Simulation summary

Gd3BiRu4O14 (space group R-3m) was studied in r²SCAN, where its closest Ru–O contact distance equals 2.00 angstrom, its closest Gd–O contact distance equals 2.21 angstrom and its closest Bi–O contact distance equals 2.26 angstrom.

Y5Ir4Si10 (space group P4/mbm) was studied in r²SCAN, where its closest Ir–Si contact distance equals 2.38 angstrom, its closest Si–Si contact distance equals 2.38 angstrom and its closest Y–Si contact distance equals 2.88 angstrom.

Hf2WCr3 (space group No. 166) was studied in r²SCAN, where its closest Cr–Cr contact distance equals 2.55 angstrom, its closest W–Cr contact distance equals 2.56 angstrom and its closest Hf–W contact distance equals 2.99 angstrom.

Within r²SCAN, Ti2MoPt (space group Fm-3m) is found to have a closest Ti–Mo contact distance of 2.71 angstrom and a closest Ti–Pt contact distance of 2.71 angstrom.

Within r²SCAN+rVV10, La6PtSe5 (space group No. 12) is found to have a closest La–Pt contact distance of 2.96 angstrom and a closest La–Se contact distance of 3.04 angstrom.

Within r²SCAN, Na3Li2TcO6 (space group C2/m) is found to have a closest Tc–O contact distance of 1.88 angstrom, a closest Li–O contact distance of 2.12 angstrom and a closest Na–O contact distance of 2.26 angstrom.

Ga3Sn (space group No. 139) was studied in r²SCAN, where its closest Ga–Ga contact distance equals 2.90 angstrom and its closest Ga–Sn contact distance equals 2.90 angstrom.

Within r²SCAN, CmSb5O12 (space group No. 166) is found to have a closest Sb–O contact distance of 1.98 angstrom and a closest curium–oxygen separation of 2.66 angstrom.

Within r²SCAN, VW2Al (space group No. 40) is found to have a closest V–W contact distance of 2.44 angstrom, a closest W–W contact distance of 2.49 angstrom and a closest V–Al contact distance of 2.69 angstrom.

YGaGe2 (space group P4/mmm) was studied in r²SCAN, where its closest Ga–Ge contact distance equals 3.01 angstrom and its closest Y–Ge contact distance equals 3.01 angstrom.

K2NaGaBr4 (space group No. 10) was studied in r²SCAN+rVV10, where its closest Na–Br contact distance equals 3.03 angstrom, its closest Ga–Br contact distance equals 3.12 angstrom and its closest K–Br contact distance equals 3.20 angstrom.

FeRuP4 (space group No. 10) was studied in r²SCAN, where its closest P–P contact distance equals 2.23 angstrom, its closest Fe–P contact distance equals 2.25 angstrom and its closest Ru–P contact distance equals 2.35 angstrom.

Within r²SCAN, Zr4BiSbP2 (space group No. 187) is found to have a closest Zr–P contact distance of 2.60 angstrom, a closest Zr–Sb contact distance of 2.96 angstrom and a closest Zr–Bi contact distance of 3.03 angstrom.

Within r²SCAN, Mg4Rh2SnGe (space group P-6m2) is found to have a closest Rh–Ge contact distance of 2.55 angstrom, a closest Rh–Sn contact distance of 2.55 angstrom, a closest Mg–Rh contact distance of 2.83 angstrom and a closest Mg–Mg contact distance of 2.89 angstrom.

Within r²SCAN, CaMg3Ag4 (space group No. 123) is found to have a closest Mg–Ag contact distance of 2.86 angstrom and a closest Ca–Ag contact distance of 3.05 angstrom.

CaY2Cu6 (space group No. 191) was studied in r²SCAN, where its closest Cu–Cu contact distance equals 2.40 angstrom, its closest Y–Cu contact distance equals 3.03 angstrom and its closest Ca–Cu contact distance equals 3.04 angstrom.

Fr2NiBr5 (space group No. 107) was studied in r²SCAN+U+rVV10, where its closest Ni–Br contact distance equals 2.41 angstrom and its closest Fr–Br contact distance equals 3.74 angstrom.

Within r²SCAN, As2Te2O9 (space group Cc) is found to have a closest As–O contact distance of 1.68 angstrom and a closest Te–O contact distance of 1.91 angstrom.

Within r²SCAN+rVV10, K5ZnO2Te (space group No. 123) is found to have a closest Zn–O contact distance of 1.78 angstrom, a closest K–O contact distance of 2.70 angstrom and a closest K–Te contact distance of 3.61 angstrom.

C14H10CdN6O6 (space group No. 15) was studied in r²SCAN+rVV10, where its closest C–H contact distance equals 1.08 angstrom, its closest O–N contact distance equals 1.23 angstrom, its closest C–N contact distance equals 1.32 angstrom and its closest Cd–N contact distance equals 2.39 angstrom.

Cs3Y3ZrSe8 (space group R-3m) was studied in r²SCAN+rVV10, where its closest Zr–Se contact distance equals 2.74 angstrom, its closest Y–Se contact distance equals 2.85 angstrom and its closest Cs–Se contact distance equals 3.56 angstrom.

Within r²SCAN, Zr2Ni2GaSb (space group No. 122) is found to have a closest Zr–Ni contact distance of 2.55 angstrom, a closest Ni–Ga contact distance of 2.60 angstrom and a closest Ni–Sb contact distance of 2.60 angstrom.

Within r²SCAN+U, Na3VSiO4(BO3) (space group P21/m) is found to have a closest B–O contact distance of 1.33 angstrom, a closest Si–O contact distance of 1.62 angstrom, a closest V–O contact distance of 1.83 angstrom and a closest Na–O contact distance of 2.23 angstrom.

CoMn2O6 (space group No. 12) was studied in r²SCAN+U+rVV10, where its closest Co–O contact distance equals 1.87 angstrom and its closest Mn–O contact distance equals 1.89 angstrom.

Na2SrCoV2O8 (space group No. 14) was studied in r²SCAN+U, where its closest V–O contact distance equals 1.68 angstrom, its closest Co–O contact distance equals 2.02 angstrom, its closest Na–O contact distance equals 2.27 angstrom and its closest Sr–O contact distance equals 2.52 angstrom.

Within r²SCAN, InRuSbO6 (space group No. 102) is found to have a closest Ru–O contact distance of 1.97 angstrom, a closest Sb–O contact distance of 1.99 angstrom and a closest In–O contact distance of 2.10 angstrom.

La4CuMn3O12 (space group No. 2) was studied in r²SCAN+U, where its closest Mn–O contact distance equals 1.89 angstrom, its closest Cu–O contact distance equals 1.99 angstrom and its closest La–O contact distance equals 2.40 angstrom.

SeIBr (space group No. 8) was studied in r²SCAN+rVV10, where its closest Se–Br contact distance equals 2.35 angstrom, its closest Se–Se contact distance equals 2.35 angstrom, its closest Se–I contact distance equals 2.62 angstrom and its closest I–Br contact distance equals 2.94 angstrom.

Tm2ReC2 (space group No. 62) was studied in r²SCAN, where its closest Re–C contact distance equals 1.91 angstrom and its closest Tm–C contact distance equals 2.45 angstrom.

Within r²SCAN+rVV10, C12H14Cl2N4Pd2 (space group No. 14) is found to have a closest H–Cl contact distance of 2.31 angstrom.

ZrFe4Si2 (space group No. 58) was studied in r²SCAN, where its closest Fe–Si contact distance equals 2.33 angstrom and its closest Zr–Si contact distance equals 2.84 angstrom.

Ba3LaPu2O9 (space group No. 156) was studied in r²SCAN+U, where its closest Pu–O contact distance equals 2.11 angstrom, its closest La–O contact distance equals 2.31 angstrom and its closest Ba–O contact distance equals 2.82 angstrom.